With PBEsol, we obtain for cubic AgLuFr$_2$Br$_6$ (#225) (+1.5% axial strain along [110] at fixed cross-section) an ε(0) of 11.1.

With PBEsol, we obtain for Al2SeS (P2/m) an ε(0) of 9.4.

With PBEsol, we obtain for CsScS2 (P63/mmc) (at 1.5 GPa) an ε(0) of 14.3.

Calculations on FrLiHgS2 (I-4m2) with r2SCAN yield an ε(0) of 13.3.

Calculations on tetragonal SnSrRb$_2$Te$_4$ (#121) with PBEsol (remark: doubtful) yield an ε(0) of 10.5.

Calculations on rhombohedral ordered Cd$_{0.25}$Zn$_{0.75}$Te (#160) (uniaxial [11-20] strain of +1.5%) with PBEsol (remark: doubtful) yield an ε(0) of 11.9.

Calculations on ScAlO3 (P21/m) with PBEsol yield an ε(0) of 10.2.

Calculations on LiYS2 (P-3m1) with PBEsol yield an ε(0) of 21.2.

Calculations on tetragonal ordered AlP$_{0.5}$As$_{0.25}$Sb$_{0.25}$ (#82) with PBEsol (remark: doubtful) yield an ε(0) of 11.8.

As measured, MgTe (β, wurtzite, P63mc) has a static permittivity of 6.1. Calculations on monoclinic MgTe (magnesium telluride) (#8) with r2SCAN yield an ε(0) of 7.3.

With PBEsol, we obtain for hexagonal TiSiC$_2$ (#186) (remark: doubtful) an ε(0) of 24.4.

With PBEsol, we obtain for tetragonal AlInBaTe$_4$ (#125) (remark: doubtful) an ε(0) of 11.9.

Calculations on tetragonal PbCs$_2$Cl$_2$At$_2$ (#139) (at a pressure of 1.5 GPa) with PBEsol yield an ε(0) of 9.6.

Calculations on orthorhombic ordered In$_{0.4}$Al$_{0.6}$P$_{0.8}$As$_{0.2}$ (#44) with r2SCAN yield an ε(0) of 10.9.

With PBEsol, we obtain for monoclinic Ca$_2$SiF$_8$ (#12) an ε(0) of 7.0.

With r2SCAN, we obtain for rhombohedral Y$_2$S$_3$ (diyttrium trisulfide) (#148) an ε(0) of 13.6.

With PBEsol, we obtain for monoclinic Ag$_2$Ba$_2$O$_3$ (#12) an ε(0) of 11.3.

Calculations on rhombohedral CaMgSe$_2$ (#160) with PBEsol yield an ε(0) of 7.1.

With r2SCAN, we obtain for rhombohedral ZrSc$_2$CaO$_6$ (#146) (at a pressure of 2.5 GPa) an ε(0) of 16.8.

With PBEsol, we obtain for cubic VAu$_3$Te$_4$ (#215) (remark: doubtful) an ε(0) of 15.8.

Calculations on monoclinic K$_3$BAs$_2$ (#15) with PBEsol yield an ε(0) of 9.8.

Calculations on monoclinic Bi$_2$Na$_3$SbTe$_6$ (#12) with PBEsol (remark: doubtful: it relaxed to a cell whose proportions differ from the given one's by over 8%) yield an ε(0) of 42.2.

With PBEsol, we obtain for tetragonal CaLiP (#129) (remark: doubtful) an ε(0) of 18.5.

Calculations on monoclinic ordered CuBS$_{0.5}$Te$_{1.5}$ (#5) with r2SCAN (remark: doubtful) yield an ε(0) of 11.2.